DFT results

At the PET-OMat-S (machine-learned potential) level, cubic SrNbO3 shows a bulk modulus of 168 GPa.
At the PET-MAD-S 1.6 (machine-learned potential) level, TiAlN2 [P-4m2] shows a bulk modulus of 194 GPa.